Simulation summary

- Cd6TiO8 in Fm-3m: B1WC calculated E_gap 1.44 eV
- MgAsP in C222: HSE06 calculated E_gap 1.76 eV
- ReCo2Si in Fm-3m, cubic: HSE06 calculated E_gap 0.00 eV
- ordered Ga0.8Al0.2P in I-4m2, tetragonal, at 6 gigapascals: PBEsol calculated E_gap 1.33 eV
- TaRhNi4 in F-43m, cubic, +1% biaxial strain parallel to (111): HSE06 calculated E_gap 0.00 eV
- Ti4NiGaN2 in P-6m2, -1.5% uniaxial strain along [1-100], other dimensions held: mTASK calculated E_gap 0.00 eV
- Sc2PSe in Pmmn, orthorhombic, -0.75% biaxial strain parallel to (001): HSE06 calculated E_gap 0.00 eV
- AuSb in P21/m, monoclinic: BLYP calculated E_gap 0.00 eV
- Pb2LaBiO6 in C2/m, monoclinic: r2SCANh calculated E_gap 2.61 eV
- WAl8 in I4/mmm: HSE06 calculated E_gap 0.00 eV
- PbZn4S5 in I4/mmm, tetragonal: HSE06 calculated E_gap 0.00 eV
- CTe2 in P42/mnm, tetragonal, at 2 gigapascals: HISS calculated E_gap 0.83 eV